WTi2VC4 (space group R-3m), Zr substituting for W, 1 in 4
functional: AM05
remark: doubtful: it includes the strain energy of another functional's geometry
ΔE_sub: -1.3 eV

CaIrInGa₂Al(001) (space group Pmma), 14.2 Å film
functional: r2SCAN
vacuum work function: 3.1 eV